At the HSE06@PBE level, the (11-20) surface of ZnCd2MgS4 in P3m1 (4.0 Å film) shows an ionisation energy of 7.1 eV. According to DFT-PBEsol, Y2CdP2Br2 in R3m has a K0 of 39 GPa. At the HSEsol level, Al2CO in Ima2 shows a calculated width of the largest electronic gap close to EF of 0.522 eV and a calculated HOMO-LUMO gap of 0.522 eV. At the DFT-PBE level, the (0001) surface of β-Si3N4 (4.4 Å film) shows a conduction band minimum below the vacuum level of 4.7 eV. When Si3N4 (amorphous) is measured, the electron affinity is 2.1 eV. At the rVV10 level, the Cl_S defect (site 5 of 5) in TiZr3S5Se3 in P3m1 (6.67% Cl) (remark: doubtful) shows a M_tot per cell of 0.992 Bohr magnetons and a largest atomic spin magnetic moment of 0.274 Bohr magnetons. At the DFT-PBEsol level, the (010) surface of BiLuLi2S4 in C2/m (5.8 Å film) shows a surface energy of 1.0 J/m^2. According to MACE-MPA-0 (machine-learned potential), YCuZn2 in Fm-3m has a formation energy from the elements of -0.2 eV per atom. According to DFT-PBEsol, Cu3Ni in Pmmm (remark: doubtful) has an electronic DOS in a window of about ±0.2 eV centered on the Fermi energy of 0.506 states/eV per atom.